Computed values

Compound & Symmetry & System & Method & Remark & Formation energy [eV/atom] \\
\hline
Cu3Pd & I4/mmm & - & MACE-MPA-0 (machine-learned potential) & - & -0.1 \\
Li2SiS3 & Cc & - & r²SCAN & doubtful: it includes the strain energy of another functional's geometry & -1.2 \\
Pb2CdSnSe2S2 & Pm & 3 + 3 superlattice & r²SCAN & - & -0.6 \\
Fe2WMoTa4 & P4/mmm & 1:1 superlattice & LDA & - & -0.2 \\
Y2TaNbO8 & I-4 & 1 + 1 superlattice & SevenNet-0 (machine-learned potential) & - & -3.2 \\
InAgSTe & R3m & - & MACE-MPA-0 (machine-learned potential) & - & -0.3 \\
ZnEuSi & P63/mmc & - & PBEsol & - & -0.6 \\
ZnMgSe2 & P-421m & 2:2 superlattice & HSE06 & - & -1.1 \\
Ti2Pd3Pt3 & R-3m & 1 + 1 superlattice & HSE06 & doubtful: it includes the strain energy of another functional's geometry & -0.9 \\
BaCa2Zn2CdIn & R3m & 1 + 1 superlattice & r²SCAN & - & -0.3 \\
InTlSb4 & P6/mmm & 1:1 superlattice & TPSS & doubtful: it includes the strain energy of another functional's geometry & 0.0 \\
WMoSn2O8 & Pmm2 & 2:2 superlattice & WC & doubtful: it includes the strain energy of another functional's geometry & -1.7 \\
Co4Rh & I4/m & - & r²SCAN & doubtful: it includes the strain energy of another functional's geometry & 0.0 \\
W2RhAg & P4/mmm & - & r²SCAN & - & 0.4 \\
ScCd2N & R-3m & - & r²SCAN & - & 0.3 \\
Ag2PdCdY4 & P4/nmm & 2:2 superlattice & TM & doubtful: it includes the strain energy of another functional's geometry & -0.4 \\
Ge2InGaBi2Se2 & P3m1 & 1:1 superlattice & PBEsol+D3 & doubtful: it includes the strain energy of another functional's geometry & -0.1 \\
Ni4Pt & I4/m & - & PET-OMat-S (machine-learned potential) & - & -0.1 \\
InAlCu2Br8 & C2 & 2:2 superlattice & PET-OMAD-S (machine-learned potential) & - & -0.8 \\
PdCoGe2 & Pmc21 & 1:1 superlattice & PBEsol & - & -0.4 \\
SnAlTi6 & P-6m2 & 1:1 superlattice & PET-MAD-S 1.6 (machine-learned potential) & - & -0.3 \\
Sr2Ca2NiCo3 & Pm & 2 + 2 superlattice & BEEF-vdW & doubtful: it includes the strain energy of another functional's geometry & 0.2 \\
SnHg2GeAs2P2 & C2 & 1:1 superlattice & vdW-DF2 & doubtful: it includes the strain energy of another functional's geometry & 0.2 \\
AuCsS2 & P4/mbm & - & MS1 & doubtful: it includes the strain energy of another functional's geometry & -0.7 \\
Mn2HfAsP & Pmmn & 2:2 superlattice & PBEsol & - & -0.6 \\
InHf2N & R-3m & - & MACE-MPA-0 (machine-learned potential) & - & -1.0 \\
TaNb2In & P2/m & 1 + 1 superlattice & HSE06 & - & 0.2 \\
Cu5RhMoTa & Cm & 2:2 superlattice & PET-OMat-S (machine-learned potential) & - & 0.1 \\
Nb2AgRuIr2Cu2 & Pmmm & 2 + 2 superlattice & PBEsol & - & -0.1 \\
ScYN2 & P4/mmm & 3:3 superlattice & r²SCAN & - & -2.1 \\
Ir3Si2 & P-3m1 & - & HSE06 & doubtful: it includes the strain energy of another functional's geometry & -0.8 \\
L12 MnNi3 & - & - & optPBE-vdW & doubtful: it includes the strain energy of another functional's geometry & -0.1 \\